Simulation summary

compound; symmetry; system; method; remark; result; experiment
VTaO4; I41md; -; DFT-LDA; -; "density of states within about 0.4 eV of the Fermi level 0.381 states/eV per atom; spin polarisation near the Fermi level 85.18 %; largest spin moment on one atom 1.696 μB"; -
nickel(II) oxide (NiO); Cmce, no. 64; fixed SnO cell; PBE+rVV10L; -; "density of states within about 0.4 eV of the Fermi level 0.704 states/eV per atom; spin polarisation near the Fermi level -76.41 %; largest spin moment on one atom 1.480 μB"; unstrained NiO (Fm-3m): ordered moment 2 μB (for Ni, bulk)
Li₄Fe₄As₃Bi; P4mm, no. 99; without spin polarization; DFT (PBE); -; density of states within about 0.4 eV of the Fermi level 0.675 states/eV per atom; -
VWHfC₃; P3̄m1, no. 164; -; SCAN; -; density of states within about 0.4 eV of the Fermi level 0.407 states/eV per atom; -
tungsten trisulfide (WS₃); P6/mmm, no. 191; -; optB88-vdW; -; density of states within about 0.4 eV of the Fermi level 0.550 states/eV per atom; -
VMo₂WTe₈; Pm, no. 6; +2.4% biaxial strain in (001), no Poisson relaxation; PBE+D3(BJ); -; "density of states within about 0.4 eV of the Fermi level 0.401 states/eV per atom; energy relative to the unstrained cell 14.85 meV/atom; mean in-plane stress, positive in tension 3.971 GPa"; -
Zn₉Co₂Ca; P6/mmm, no. 191; -3.6% (0001) biaxial strain; DFT-LDA; doubtful: the average over energy may be far from the value at the Fermi level itself, and can even change the other way; density of states within about 0.4 eV of the Fermi level 0.539 states/eV per atom; -
diniobium carbide (Nb₂C); Pnma, no. 62; under uniaxial strain of +1.6% in the [010] direction, other dimensions fixed; vdW-DF-cx; -; "density of states within about 0.4 eV of the Fermi level 0.487 states/eV per atom; energy relative to the unstrained cell 4.876 meV/atom; uniaxial stress, positive in tension 6.535 GPa"; -
Ti3Ta3Al2C4; P3m1; -0.5% biaxial strain in the (10-10) plane; DFT-LDA; -; density of states within about 0.4 eV of the Fermi level 0.317 states/eV per atom; -
ZnCu₃F₈; Cmmm, no. 65; -; DFT (PBE); -; "density of states within about 0.4 eV of the Fermi level 0.426 states/eV per atom; spin polarisation near the Fermi level -86.56 %; largest spin moment on one atom 0.719 μB"; -
KCsNO₈Br; I4̄m2, no. 119; -; DFT (PBE); doubtful: the average over energy may be far from the value at the Fermi level itself, and can even change the other way; density of states within about 0.4 eV of the Fermi level 0.635 states/eV per atom; -
Li₉Ge₄; P6₃/mmc, no. 194; under uniaxial strain of +2.4% in the [0001] direction, other dimensions fixed; DFT (PBE); -; "density of states within about 0.4 eV of the Fermi level 0.214 states/eV per atom; energy relative to the unstrained cell 3.057 meV/atom; uniaxial stress, positive in tension 2.318 GPa"; -
Co₆TiGe₆; P6/mmm, no. 191; +1% (112̄0) biaxial strain; DFT (PBE); -; "density of states within about 0.4 eV of the Fermi level 0.883 states/eV per atom; energy relative to the unstrained cell 3.234 meV/atom; mean in-plane stress, positive in tension 3.437 GPa"; -
Co2Ge; Pnma; +2% biaxial strain in the (010) plane; PW91; -; "density of states within about 0.4 eV of the Fermi level 1.047 states/eV per atom; spin polarisation near the Fermi level -22.57 %; largest spin moment on one atom 0.631 μB"; -
Ti₃HfSe₅O₃; Pmm2, no. 25; at a pressure of 9 GPa; DFT (PBEsol); -; density of states within about 0.4 eV of the Fermi level 0.244 states/eV per atom; -
Pd₇Se₂; P2₁/c, no. 14; -2.4% (010) biaxial strain; DFT (PBE); -; density of states within about 0.4 eV of the Fermi level 0.573 states/eV per atom; -